crystal; symmetry; theory; calculated E_gap [eV]
KNa4Pd3F12; Im-3; HSE06 hybrid DFT; 0.00